Q: What does r²SCAN give for crystalline Ir3Ni on amorphous HfO2 with 2 O/nm² between them (remark: a learned potential made the glass)?
A: The work function of the separated electrode is 5.868 eV and the unrelaxed work of separation is 1.706 J/m^2.

Task: estimate the r²SCAN result for the crystalline RuTc–a-Al2O3 interface, with 2 interfacial O atoms per nm² (remark: a learned potential made the glass).
Answer: work function of the separated electrode 5.124 eV and unrelaxed work of separation 1.592 J/m^2